Calculated properties

Formula  Space group  Method  Result
CuKBr<sub>3</sub>  P2<sub>1</sub>/c  r²SCAN+rVV10  transport spin polarization for the optimal current direction 0.0 %; max. AM spin splitting 0.00 eV; average altermagnetic spin splitting 0.000 eV; stabilization energy of the best altermagnetic state over the best non-altermagnetic state -6.9 meV per magnetic atom
γ-manganese sulfide  P6<sub>3</sub>mc  r²SCAN+rVV10  transport spin polarization for the optimal current direction 0.0 %; max. AM spin splitting 0.00 eV; average altermagnetic spin splitting 0.000 eV; stabilization energy of the best altermagnetic state over the best non-altermagnetic state -53.5 meV per magnetic atom
LiMn2NS  P4/mmm  DFT (r2SCAN)  transport spin polarization for the optimal current direction 0.0 %; max. AM spin splitting 0.00 eV; average altermagnetic spin splitting 0.000 eV; stabilization energy of the best altermagnetic state over the best non-altermagnetic state -62.2 meV per magnetic atom
TiF<sub>3</sub> (titanium trifluoride)  C2/c  r²SCAN+U  transport spin polarization for the optimal current direction 0.0 %; max. AM spin splitting 0.00 eV; average altermagnetic spin splitting 0.000 eV; stabilization energy of the best altermagnetic state over the best non-altermagnetic state -11.3 meV per magnetic atom
CaFeO(AsO4)  C2/c  r²SCAN+rVV10  transport spin polarization for the optimal current direction 0.0 %; max. AM spin splitting 0.00 eV; average altermagnetic spin splitting 0.000 eV; stabilization energy of the best altermagnetic state over the best non-altermagnetic state -6.2 meV per magnetic atom
MnTe2  Pnnm  r²SCAN+rVV10  transport spin polarization for the optimal current direction 29 %; max. AM spin splitting 0.53 eV; average altermagnetic spin splitting 0.087 eV; stabilization energy of the best altermagnetic state over the best non-altermagnetic state 35.5 meV per magnetic atom
TaMoO4  I41md  r²SCAN+U  transport spin polarization for the optimal current direction 0.0 %; max. AM spin splitting 0.00 eV; average altermagnetic spin splitting 0.000 eV; stabilization energy of the best altermagnetic state over the best non-altermagnetic state -0.7 meV per magnetic atom
VCs<sub>2</sub>Te<sub>3</sub>  C2/m  r²SCAN+rVV10  transport spin polarization for the optimal current direction 0.0 %; max. AM spin splitting 0.00 eV; average altermagnetic spin splitting 0.000 eV
CrMnCl<sub>4</sub>  Fdd2  r²SCAN+U  transport spin polarization for the optimal current direction 0.0 %; max. AM spin splitting 0.00 eV; average altermagnetic spin splitting 0.000 eV; stabilization energy of the best altermagnetic state over the best non-altermagnetic state -1.6 meV per magnetic atom
Mn<sub>2</sub>CsAsPo  C2/m  r²SCAN+rVV10  transport spin polarization for the optimal current direction 0.0 %; max. AM spin splitting 0.00 eV; average altermagnetic spin splitting 0.000 eV
MnLi<sub>4</sub>H<sub>6</sub>  Im-3m  DFT (r2SCAN)  transport spin polarization for the optimal current direction 0.0 %; max. AM spin splitting 0.00 eV; average altermagnetic spin splitting 0.000 eV
TcNbO<sub>4</sub>  C2/m  DFT (r2SCAN)  transport spin polarization for the optimal current direction 0.0 %; max. AM spin splitting 0.00 eV; average altermagnetic spin splitting 0.000 eV
monoclinic tungsten dioxide  -  r²SCAN+U  transport spin polarization for the optimal current direction 0.0 %; max. AM spin splitting 0.00 eV; average altermagnetic spin splitting 0.000 eV; stabilization energy of the best altermagnetic state over the best non-altermagnetic state -218.7 meV per magnetic atom
RuTiBiO<sub>6</sub>  P312  DFT (r2SCAN)  transport spin polarization for the optimal current direction 0.0 %; max. AM spin splitting 0.00 eV; average altermagnetic spin splitting 0.000 eV
kieserite-type CoSO<sub>4</sub>·H<sub>2</sub>O  -  r²SCAN+U+rVV10  transport spin polarization for the optimal current direction 0.0 %; max. AM spin splitting 0.00 eV; average altermagnetic spin splitting 0.000 eV; stabilization energy of the best altermagnetic state over the best non-altermagnetic state -2.4 meV per magnetic atom
FeSbO<sub>4</sub> (iron antimonate)  P2<sub>1</sub>/c  r²SCAN+U  transport spin polarization for the optimal current direction 0.0 %; max. AM spin splitting 0.00 eV; average altermagnetic spin splitting 0.000 eV; stabilization energy of the best altermagnetic state over the best non-altermagnetic state -3.8 meV per magnetic atom
VFe<sub>2</sub>O<sub>5</sub>F  Cc  r²SCAN+U  transport spin polarization for the optimal current direction 0.0 %; max. AM spin splitting 0.00 eV; average altermagnetic spin splitting 0.000 eV; stabilization energy of the best altermagnetic state over the best non-altermagnetic state -32.5 meV per magnetic atom
Mn<sub>3</sub>Cs<sub>2</sub>Te<sub>4</sub>  Ibam  r²SCAN+rVV10  transport spin polarization for the optimal current direction 0.0 %; max. AM spin splitting 0.00 eV; average altermagnetic spin splitting 0.000 eV; stabilization energy of the best altermagnetic state over the best non-altermagnetic state -108.0 meV per magnetic atom
Cu(OH)F (copper hydroxyfluoride)  P2<sub>1</sub>/c  DFT (r2SCAN)  transport spin polarization for the optimal current direction 0.0 %; max. AM spin splitting 0.00 eV; average altermagnetic spin splitting 0.000 eV; stabilization energy of the best altermagnetic state over the best non-altermagnetic state -0.5 meV per magnetic atom
FeMnF<sub>6</sub>  P-1  r²SCAN+U  transport spin polarization for the optimal current direction 0.0 %; max. AM spin splitting 0.00 eV; average altermagnetic spin splitting 0.000 eV
RuPdK<sub>2</sub>O<sub>6</sub>  Imma  DFT (r2SCAN)  transport spin polarization for the optimal current direction 57 %; max. AM spin splitting 0.33 eV; average altermagnetic spin splitting 0.032 eV; stabilization energy of the best altermagnetic state over the best non-altermagnetic state 12.7 meV per magnetic atom
ScRbCl<sub>3</sub>  Imma  r²SCAN+rVV10  transport spin polarization for the optimal current direction 0.0 %; max. AM spin splitting 0.00 eV; average altermagnetic spin splitting 0.000 eV
Fe<sub>3</sub>SbAs<sub>2</sub>O<sub>12</sub>  P2<sub>1</sub>/c  r²SCAN+U  transport spin polarization for the optimal current direction 0.0 %; max. AM spin splitting 0.00 eV; average altermagnetic spin splitting 0.000 eV; stabilization energy of the best altermagnetic state over the best non-altermagnetic state -1.0 meV per magnetic atom
TcVI<sub>6</sub>  Pmn2<sub>1</sub>  r²SCAN+rVV10  transport spin polarization for the optimal current direction 0.0 %; max. AM spin splitting 0.00 eV; average altermagnetic spin splitting 0.000 eV; stabilization energy of the best altermagnetic state over the best non-altermagnetic state -3.0 meV per magnetic atom